formula & system & functional & remark & gas-phase electronic energy component of the Gibbs free energy of activation at 25 °C [kJ mol⁻¹] & ΔΔG‡_solv (continuum model, 25 °C) [kJ mol⁻¹] & zero-point correction to the Gibbs free energy barrier at 25 °C [kJ mol⁻¹] & finite-temperature enthalpy correction to the Gibbs free energy barrier (without ZPVE) at 25 °C [kJ mol⁻¹] & entropy term (-TΔS) of the free energy barrier at 25 °C [kJ mol⁻¹] \\
\hline
the aqueous cleavage of the Ge-Ge bond of GeH(GeH3)(OH)-GeH3 (a cluster model of germanium) by F⁻ & 3 further explicit waters, etchant at 1 mol/L, direct path with no adduct & ωB97M-V/SMD//B3LYP-D4 & this method missed its lab check; ωB97M-V's barriers for Ge and SiGe are far above those from measured etch rates & 0.8 & 83.7 & -9.8 & 0.4 & 51.2 \\